First-principles data

Q: What does r2SCAN + one-dimensional multiphonon theory with HSE06 coupling give for an oxygen divacancy in indium gallium zinc oxide InGaZnO4 (space group P2/m, No. 10) (with its cations ordered, on the O site with 1 Ga + 3 In neighbours at a mean 2.15 Å and the O site with 1 Ga + 3 In neighbours at a mean 2.15 Å, net spin 1 μB at charge +3 and 0 μB at charge +2) (remark: one charge is never the lowest (negative U); near or past the s-wave limit, so it only shows fast capture; such values missed their lab check badly, and real capture can be far faster)?
A: The direct non-radiative multiphonon capture cross-section for electrons at 300 K, defect initially in charge state +3 is 8.1e-13 cm².